compound & symmetry & system & functional & remark & result \\
\hline
ruthenium & P6$_3$/mmc & molybdenum as a solute on the (0001) face, one Mo adatom for each 8.1 Å of step, occupying an hcp hollow on the terrace, with the square-microfaceted close-packed A step, on a non-reconstructed (01$\bar{1}$9) vicinal face whose terraces average 10.5 Å across and are bounded alternately by A and B steps & DFT-PBEsol & converged only to about 0.04 eV & work function minus that of the bare surface -0.29 eV \\
Σ3 (112)[1$\bar{1}$0] symmetric tilt grain boundary of CsCl-structured NiAl with substitutional Si on Ni sites & - & solute coverage 4.98 atoms/nm² & LAK + Landauer transport & the same calculation in r2SCAN missed its lab check on pure metals' clean boundaries; the solute changed the boundary's structure; may not be converged & added area-specific resistance vs. the undoped boundary 0.549 fΩ m²; ASR (area-specific resistance) 0.855 fΩ m²; mean electron reflection probability 47.2 %; Landauer G/A 0.5523 ×10¹⁵ S/m² \\
ZrO$_2$:Al (6.25 cat%) in the monoclinic P21/c phase with compensating V_O on 1.56% of sites & - & epitaxially strained to the (001) plane of the polar phase at -1% biaxial strain, in its own lowest-energy orientation, single Zr$_{30}$Al$_2$O$_{63}$ SQS & r²SCAN+rVV10 & - & mass per unit volume 5.762 g cm⁻³; effective polar optical phonon frequency 357 cm⁻¹ \\
H⁺ fragment ion production via e⁻ + PH$_2$(SH) → PH(SH) + H⁺ + 2e⁻ in the gas phase & - & - & r²SCAN-D4//ωB97X-D3(BJ) & not checked against measurements & thermodynamic energy threshold E$_{thr}$ at 0 K 16.63 eV \\
HZO & Pc & Cu$_\text{Hf}$, ordered alloy, ground-state structure in each charge state & DD-r²SCAN & the supercell may bias an open shell's anisotropy; not checked against measurements & slope of defect formation energy vs. (001) biaxial tensile strain, charge state -1, Fermi level at VBM 49 meV/%; strain derivative of the defect formation energy under uniaxial tension along [100], charge state -1, Fermi level at the VBM 22 meV/% \\
silicon & - & Au$_\text{Si}$, +1 charge state, excluding phonon scattering by free carriers & r²SCAN + T-matrix and Boltzmann transport & this method missed its lab check on dopants that give free carriers; rough, as its electronic state depends on the k-points; rough, as an atom is too loosely held to be harmonic; sensitive to a small gap between the defect's levels & lattice thermal conductivity at 300 K for a defect concentration of 1 × 10¹⁷ cm⁻³ 149 W/m-K; lattice component of the thermal conductivity at 300 K with 1 × 10¹⁸ defects per cm³ 124 W/m-K; phonon contribution to the thermal conductivity at 300 K with 1 × 10¹⁹ defects per cm³ 79.4 W/m-K; lattice thermal conductivity at 300 K for a defect concentration of 1 × 10²⁰ cm⁻³ 27.2 W/m-K; κ$_{lat}$(300 K) at a defect concentration of 1×10²¹ cm⁻³ 4.94 W/m-K \\
amorphous InGaZnO4 (cooled at 3 K/ps) & - & O atom (bonded to 3 Ga; 2.48 Å from the defect) at interstitial H (charge -1; as a hydroxyl; nearest metals Ga at 2.4 Å, In at 2.5 Å, In at 2.8 Å, In at 3.2 Å and Zn at 3.3 Å) & LAK on r²SCAN geometries & such values missed their lab check; a learned potential made the glass; it may ionize in a larger cell; metals trap two of the electrons, and in HSE06 such forms are almost never as stable as charge +1; includes a lasting rearrangement of the glass & ¹⁷O NMR quadrupolar coupling parameter C_Q 5.32 MHz \\
a single Co adatom on bare GaN(10-10) & - & unreacted with the surface & HSE06+D3(BJ)//r²SCAN+rVV10 & the same calculation in r2SCAN+rVV10 missed its lab check & binding energy relative to the free atom (positive = bound) 2.38 eV \\